When an O atom (bonded to 1 In and 2 Ga at 1.81 to 2.28 Å) (the lower in coupling of 2 such) in a-In-Ga-O (cation ratio In:Ga = 1:2) (defect-free, melt-quenched sample 8) is calculated with LAK on r²SCAN geometries (remark: such values missed their lab check; a learned potential made the glass), the oxygen-17 quadrupolar coupling C_Q is 4.31 MHz.
When an O atom (bonded to 2 In, 1 Ga and 1 Zn; to 2 In and 1 Zn without the defect; 3.88 Å from the defect) at an O vacancy holding two H (charge +2; as one H on metal and a hydroxyl; the missing O was bonded to 1 In, 1 Ga and 1 Zn; nearest metals Zn at 1.9 Å, Ga at 2.1 Å, In at 2.9 Å, Ga at 3.3 Å and Ga at 3.3 Å) in amorphous 1:2:1 indium-gallium-zinc oxide is calculated with LAK on r²SCAN geometries (remark: such values missed their lab check; a learned potential made the glass), the oxygen-17 quadrupolar coupling C_Q is -2.07 MHz.
We ran DFT-r2SCAN on an O atom (bonded to 1 In and 2 Ga; 3.34 Å from the defect) at interstitial H (charge -1; as H on metal; nearest metals In at 1.7 Å, Zn at 2.7 Å, Zn at 2.9 Å, Ga at 3.3 Å and Ga at 3.8 Å) in amorphous 2:3:1 indium-gallium-zinc oxide (remark: such values missed their lab check; a learned potential made the glass; usually not the lowest form at this charge; includes a lasting rearrangement of the glass) and found that its oxygen-17 quadrupolar coupling C_Q is 4.05 MHz and its quadrupole asymmetry parameter η is 0.68.
When an O atom (bonded to 3 In and 1 Ga at 1.98 to 2.27 Å) in amorphous In-Ga-Zn oxide (In:Ga:Zn = 3:1:1) (defect-free, quenched sample 7) is calculated with r²SCAN with semicore states (remark: such values missed their lab check; a learned potential made the glass), the oxygen-17 quadrupolar coupling C_Q is 2.79 MHz.
We ran DFT-r2SCAN on an O atom (bonded to 2 In and 2 Zn; 3.50 Å from the defect) at an O vacancy (charge 0; the missing O was bonded to 3 In and 1 Zn; nearest metals In at 1.7 Å, In at 2.2 Å, Zn at 2.3 Å, In at 2.7 Å and Zn at 3.4 Å) in a-In-Zn-O (cation ratio In:Zn = 2:1) (remark: such values missed their lab check; a learned potential made the glass; it may ionize in a larger cell) and found that its oxygen-17 quadrupolar coupling C_Q is -0.97 MHz and its quadrupole asymmetry parameter η is 0.71.
We ran LAK on r²SCAN geometries on an O atom (bonded to 2 In and 2 Ga at 1.97 to 2.19 Å) in a-In-Ga-O (cation ratio In:Ga = 2:1) (defect-free, melt-quenched sample 5) (remark: such values missed their lab check; a learned potential made the glass) and found that its oxygen-17 quadrupolar coupling C_Q is 2.85 MHz.
When an O atom (bonded to 2 In and 1 Ga; 3.76 Å from the defect) at an O vacancy with one H 4.2 Å away (charge -1; as H on metal; the missing O was bonded to 2 In and 1 Zn; the metals nearest to the vacant site are In at 1.6 Å, In at 1.8 Å, Zn at 2.2 Å, Zn at 2.6 Å and In at 3.4 Å) in low-density a-InGaZnO$_{4}$ (ρ = 5.24 g/cm³) is calculated with LAK on r²SCAN geometries (remark: such values missed their lab check; a learned potential made the glass; metals trap two of the electrons, and in HSE06 such forms are almost never as stable as charge +1), the oxygen-17 quadrupolar coupling C_Q is 6.16 MHz.
When an O atom (bonded to 2 Ga and 1 Zn; 3.91 Å from the defect) at an O vacancy holding two H (charge +2; as one H on metal and a hydroxyl; the missing O was bonded to 1 Ga and 2 Zn; nearest metals Ga at 1.7 Å, Zn at 2.1 Å, Zn at 2.1 Å, Zn at 2.9 Å and Zn at 3.8 Å) in a-Ga-Zn-O (cation ratio Ga:Zn = 1:1) is calculated with LAK on r²SCAN geometries (remark: such values missed their lab check; a learned potential made the glass), the oxygen-17 quadrupolar coupling C_Q is 4.96 MHz.
When an O atom (bonded to 4 In; to 5 In without the defect; 2.81 Å from the defect) at an O vacancy (charge +2; the missing O was bonded to 3 In and 2 Zn; nearest metals In at 2.3 Å, Zn at 2.5 Å, In at 2.5 Å, Zn at 2.5 Å and In at 2.6 Å) in amorphous In-Ga-Zn oxide (In:Ga:Zn = 4:1:1) is calculated with LAK on r²SCAN geometries (remark: such values missed their lab check; a learned potential made the glass; includes a lasting rearrangement of the glass), the oxygen-17 quadrupolar coupling C_Q is 1.71 MHz.
When an O atom (bonded to 2 In and 1 Zn; 3.60 Å from the defect) at interstitial H (charge -1; as a hydroxyl; nearest metals Zn at 2.5 Å, In at 2.8 Å, Zn at 2.9 Å, Zn at 3.1 Å and In at 3.1 Å) in a-In-Zn-O (cation ratio In:Zn = 1:2) is calculated with DFT-r2SCAN (remark: such values missed their lab check; a learned potential made the glass; it may ionize in a larger cell; metals trap two of the electrons, and in HSE06 such forms are almost never as stable as charge +1), the oxygen-17 quadrupolar coupling C_Q is 4.82 MHz and the quadrupole asymmetry parameter η is 0.14.
When an O atom (neighbours Ga at 1.83 Å (which has 4 O), Zn at 1.94 Å (4 O), In at 2.35 Å (6 O), In at 2.50 Å (6 O); 2.53 Å from the defect) at an O vacancy (charge +2; the missing O was bonded to 2 In and 1 Ga; nearest metals Ga at 2.3 Å, In at 2.5 Å, In at 2.6 Å, Zn at 2.9 Å and In at 3.1 Å) in amorphous 3:2:1 indium-gallium-zinc oxide is calculated with DFT-r2SCAN (remark: such values missed their lab check; a learned potential made the glass), the oxygen-17 quadrupolar coupling C_Q is -3.52 MHz and the quadrupole asymmetry parameter η is 0.38.
We ran HSE06 on r²SCAN geometries on an O atom (bonded to 3 Ga; 2.72 Å from the defect) at an O vacancy holding two H (charge +2; as one H on metal and a hydroxyl; the missing O was bonded to 3 Ga; nearest metals Ga at 1.9 Å, Ga at 1.9 Å, Ga at 3.1 Å, Ga at 3.8 Å and Ga at 3.9 Å) in a-In-Ga-O (cation ratio In:Ga = 1:5) (remark: such values missed their lab check; a learned potential made the glass) and found that its oxygen-17 quadrupolar coupling C_Q is 6.19 MHz.
When an O atom (bonded to 3 In and 1 Ga; 2.88 Å from the defect) at an O vacancy (charge 0; the missing O was bonded to 3 In and 1 Ga; nearest metals Ga at 1.5 Å, In at 2.2 Å, In at 2.2 Å, In at 2.8 Å and In at 3.6 Å) in amorphous 10:1:1 indium-gallium-zinc oxide is calculated with HSE06 on r²SCAN geometries (remark: such values missed their lab check; a learned potential made the glass; the structure isn't a minimum in HSE06; includes a lasting rearrangement of the glass), the oxygen-17 quadrupolar coupling C_Q is -2.45 MHz.
We ran HSE06 on r²SCAN geometries on an O atom (bonded to 2 In, 1 Ga and 1 Zn; 3.75 Å from the defect) at interstitial H (charge -1; as a hydroxyl; nearest metals Zn at 2.4 Å, Zn at 2.4 Å, Zn at 2.5 Å, Zn at 2.8 Å and In at 2.9 Å) in amorphous 1:1:2 indium-gallium-zinc oxide (remark: such values missed their lab check; a learned potential made the glass; it may ionize in a larger cell; metals trap two of the electrons, and in HSE06 such forms are almost never as stable as charge +1; includes a lasting rearrangement of the glass) and found that its oxygen-17 quadrupolar coupling C_Q is 2.95 MHz.
We ran HSE06 on r²SCAN geometries on an O atom (neighbours Ga at 1.92 Å (which has 4 O), Ga at 1.94 Å (4 O), Zn at 2.01 Å (3 O), Zn at 2.07 Å (4 O); 3.51 Å from the defect) at an O vacancy holding one H (charge +1; as H on metal; the missing O was bonded to 1 Ga and 3 Zn; nearest metals Zn at 1.9 Å, Zn at 1.9 Å, Ga at 2.4 Å, Zn at 3.0 Å and Ga at 3.4 Å) in amorphous 1:3:2 indium-gallium-zinc oxide (remark: such values missed their lab check; a learned potential made the glass) and found that its oxygen-17 quadrupolar coupling C_Q is 2.71 MHz and its quadrupole asymmetry parameter η is 0.67.
We ran DFT-r2SCAN on an O atom (bonded to 1 In, 2 Ga and 1 Zn; 2.61 Å from the defect) at interstitial H (charge -1; as H on metal; nearest metals Zn at 1.8 Å, In at 1.9 Å, Ga at 2.9 Å, Zn at 2.9 Å and In at 3.1 Å) in amorphous 1:4:1 indium-gallium-zinc oxide (remark: such values missed their lab check; a learned potential made the glass; usually not the lowest form at this charge) and found that its oxygen-17 quadrupolar coupling C_Q is 1.16 MHz and its quadrupole asymmetry parameter η is 0.63.